DFT results

r²SCAN predicts that Hf6CrSnPb in P-6 has a DOS near E$_{F}$ (about ±0.4 eV) of 0.779 states/eV per atom and a ΔE$_{mix}$ vs. P$\bar{6}$2m Hf$_{6}$CrSn$_{2}$ and P$\bar{6}$2m Hf$_{6}$CrPb$_{2}$ of -0.486 meV atom⁻¹.

GGA-PBEsol gives the (0 1 0) surface plane of AgAuS$_{2}$ in No. 12 (d$_{slab}$ = 3.6 Å) a vacuum work function of 5.85 eV.